First-principles data

Experiment gives undoped In2Ge2O7 (C2/m) a band gap of 4.43 eV. According to r2SCAN+rVV10, a Pt substitutional on In (Pt_In) in thortveitite-type indium digermanate (C2/m) (1 out of 6) has a calculated widest gap near the Fermi level of 1.089 eV and a calculated gap between filled and empty levels of 1.089 eV.

At the hybrid DFT (HSE06) level, a Te substitutional on S (Te_S) (next to 1 Sn and 2 Ti) in a sheet of Hf2 S10 Sn1 Ti2 (1 out of 30) shows a calculated widest gap near the Fermi level of 1.272 eV and a calculated gap between filled and empty levels of 1.272 eV.

At the TASK level, a Br substitutional on O (Br_O) (site 4 of 5) in alpha-strontium metasilicate (1 out of 18) shows a calculated widest gap near the Fermi level of 3.283 eV and a calculated gap between filled and empty levels of 2.741 eV.

At the hybrid DFT (HSE06) level, a Rb substitutional on Cs (Rb_Cs) in Br6 Cs2 Fe1 Na1 (I4/mmm) (1 out of 6) (remark: not the ground state) shows a calculated widest gap near the Fermi level of 2.171 eV, a calculated gap between filled and empty levels of 2.171 eV, a net spin moment of the cell of 15 μB and a largest spin moment on one atom of 4.036 μB.

At the hybrid DFT (HSE06) level, a B substitutional on Ga (B_Ga) in ordered Ga0.5Al1.5NP (P3m1) (1 out of 4) shows a calculated widest gap near the Fermi level of 0.808 eV and a calculated gap between filled and empty levels of 0.808 eV.

According to hybrid DFT (HSE06), a neutral missing Ba atom (v_Ba) in barium zinc oxide (BaZnO2) (Cmcm) (simulation box of 32 atoms) has a calculated widest gap near the Fermi level of 3.375 eV, a calculated gap between filled and empty levels of 0.000 eV, a net spin moment of the cell of 2 μB and a largest spin moment on one atom of 0.406 μB.

At the HISS level, a neutral In-on-Sc antisite defect (In_Sc) (site 2 of 4) in ordered Sc0.625In0.375N (Fmm2) (simulation box of 48 atoms) shows a calculated widest gap near the Fermi level of 3.169 eV and a calculated gap between filled and empty levels of 3.169 eV.

At the hybrid DFT (HSE06) level, B2 Lu1 O6 Sc1 (R-3) shows a calculated widest gap near the Fermi level of 6.606 eV and a calculated gap between filled and empty levels of 6.606 eV.